First-principles data

orthorhombic Sc3Hf2TaIr6 (Cmmm) | HSE | density of states within about 0.4 eV of the Fermi level 0.447 states/eV per atom
cubic Ag3TeSe4 (Pm-3m), C2/m order with 50% unlike pairs | r²SCAN | density of states within about 0.4 eV of the Fermi level 0.441 states/eV per atom | energy relative to the C2/m order with 42% unlike pairs -10.68 meV/atom
BaOsFeO6 (P-31m) | r²SCAN | density of states within about 0.4 eV of the Fermi level 0.421 states/eV per atom | spin polarisation near the Fermi level -22.54 % | largest spin moment on one atom 2.434 μB | energy relative to the P312 order 71.12 meV/atom
orthorhombic Cu2CoSe3 (Pmmn) | SCAN+rVV10 | density of states within about 0.4 eV of the Fermi level 0.508 states/eV per atom
orthorhombic Ti3Bi2Sb (Cmcm) | GGA-PBEsol | density of states within about 0.4 eV of the Fermi level 0.730 states/eV per atom | shear modulus (Hill average) 55.99 GPa | Young's modulus (Hill average) 140.9 GPa | Poisson's ratio (Hill average) 0.258 | longitudinal speed of sound in a polycrystal 4.351 km/s | transverse speed of sound in a polycrystal 2.486 km/s
V4CoNi3Si4 (Pmm2), at 6 GPa | HSE | density of states within about 0.4 eV of the Fermi level 0.298 states/eV per atom
Mo3PtS7Te (Pm), +2.4% uniaxial strain along [100] | r2SCAN+D3(BJ) (remark: doubtful: the average over energy may be far from the value at the Fermi level itself, and can even change the other way) | density of states within about 0.4 eV of the Fermi level 0.150 states/eV per atom
CsErCdTe3 (Cmcm), +0.75% uniaxial strain along [001] | GGA-PBEsol | density of states within about 0.4 eV of the Fermi level 0.861 states/eV per atom | spin polarisation near the Fermi level -73.93 % | largest spin moment on one atom 2.620 μB | energy relative to the unstrained cell 0.315 meV/atom | uniaxial stress, positive in tension 0.346 GPa